DFT results

With r2SCAN, we obtain for LiSr2CuO4 [P4/mmm] an E_form of -2.18 eV atom⁻¹.